DFT results

trigonal Cs2NbVBr6 [P-3m1] by r²SCAN+U => largest atomic moment 2.63 μB, magnetisation 0.21 T
orthorhombic Ba2Ca2Mn3O9 [Imm2] by DFT (r2SCAN) => largest atomic moment 3.96 μB, magnetisation 0.00 T, lead of parallel spins over the best other order -140 meV per magnetic atom
tetragonal RbNa2NiO2 [I4/mmm] by DFT (r2SCAN) => largest atomic moment 0.81 μB, magnetisation 0.12 T
tetragonal EuIrSb [I4_1md] by DFT (r2SCAN) => largest atomic moment 6.77 μB, magnetisation 0.00 T, size of the spin polarisation at Fermi level 0.0 %, lead of parallel spins over the best other order -2 meV per magnetic atom
monoclinic CsLaFe2O5 [P2_1/c] by r²SCAN+U => largest atomic moment 3.64 μB, magnetisation 0.00 T, lead of parallel spins over the best other order -215.8 meV per magnetic atom
Ti2VMnAs2 [P-4m2] by DFT (r2SCAN) => largest atomic moment 2.86 μB, magnetisation 0.00 T, size of the spin polarisation at Fermi level 0.0 %, lead of parallel spins over the best other order -12 meV per magnetic atom
tetragonal Rb2FeBr5 [P4/mmm] by r²SCAN+rVV10 => largest atomic moment 3.87 μB, magnetisation 0.00 T, lead of parallel spins over the best other order -162 meV per magnetic atom
cubic K2AgFeF6 [Fm-3m] by DFT (r2SCAN) => largest atomic moment 3.98 μB, magnetisation 0.00 T, lead of parallel spins over the best other order -10 meV per magnetic atom
monoclinic LiMn2Ti3O8 [C2/m] by r²SCAN+U => largest atomic moment 3.98 μB, magnetisation 0.00 T, lead of parallel spins over the best other order -14 meV per magnetic atom
AgCoF5 [C2/c] by r²SCAN+rVV10 => largest atomic moment 2.95 μB, magnetisation 0.00 T, lead of parallel spins over the best other order -33 meV per magnetic atom
monoclinic Cs4CrP2Cl2 [C2/m] by r²SCAN+rVV10 (remark: the magnetic order is undecided) => largest atomic moment 2.34 μB, magnetisation 0.07 T, size of the spin polarisation at Fermi level 100 %, lead of parallel spins over the best other order 0.0 meV per magnetic atom
trigonal LiPaCu2P2 [P-3m1] by DFT (r2SCAN) => largest atomic moment 0.97 μB, magnetisation 0.00 T, size of the spin polarisation at Fermi level 0.0 %, lead of parallel spins over the best other order -17 meV per magnetic atom
tetragonal CsMn4P3 [P4/mmm] by DFT (r2SCAN) => largest atomic moment 3.77 μB, magnetisation 0.00 T, lead of parallel spins over the best other order -325 meV per magnetic atom
MnP2O6 [C2] by DFT-PBE => largest atomic moment 3.94 μB, lead of parallel spins over the best other order -6.3 meV per magnetic atom
monoclinic Li3Co2O5 [C2] by r²SCAN+U => largest atomic moment 0.92 μB, magnetisation 0.00 T, lead of parallel spins over the best other order -2 meV per magnetic atom
orthorhombic Ca3NpSi4 [Pmm2] by DFT (r2SCAN) => largest atomic moment 3.93 μB, magnetisation 0.00 T, size of the spin polarisation at Fermi level 0.0 %, lead of parallel spins over the best other order -9 meV per magnetic atom
orthorhombic NaFeCl4 (sodium tetrachloroferrate) [Cmcm] by r²SCAN+rVV10 => largest atomic moment 3.78 μB, magnetisation 0.00 T, lead of parallel spins over the best other order -4 meV per magnetic atom
tetragonal NbVC2 [I4_1/amd] by DFT (r2SCAN) => largest atomic moment 0.69 μB, magnetisation 0.00 T, size of the spin polarisation at Fermi level 0.0 %, lead of parallel spins over the best other order -32 meV per magnetic atom
K2Fe2F13 [P-1] by DFT (r2SCAN) => largest atomic moment 2.29 μB, magnetisation 0.00 T, lead of parallel spins over the best other order -19 meV per magnetic atom
FeBe3 [I4/mmm] by DFT (r2SCAN) => largest atomic moment 0.63 μB, magnetisation 0.00 T, lead of parallel spins over the best other order -4 meV per magnetic atom
tetragonal BaLaNiO4 [P4/mmm] by DFT (r2SCAN) (remark: the magnetic order is undecided) => largest atomic moment 1.15 μB, magnetisation 0.03 T, size of the spin polarisation at Fermi level 36 %, lead of parallel spins over the best other order 0.0 meV per magnetic atom
Fe2O3 [P3121] by r²SCAN+U => largest atomic moment 3.64 μB, magnetisation 0.00 T, lead of parallel spins over the best other order -301 meV per magnetic atom; vs observed: Fe2O3 (α, corundum, R-3c): ordered moment 5 μB (for Fe); Fe2O3 (γ): saturation magnetisation 0.52 T (298 K)
triclinic Na3Fe5O8 [P1] by DFT (r2SCAN) => largest atomic moment 3.53 μB, magnetisation 0.17 T, lead of parallel spins over the best other order -257.5 meV per magnetic atom
Rb2HgPdF6 [Fm-3m] by hybrid DFT (HSE06) => largest atomic moment 1.42 μB, magnetisation 0.00 T, lead of parallel spins over the best other order -27 meV per magnetic atom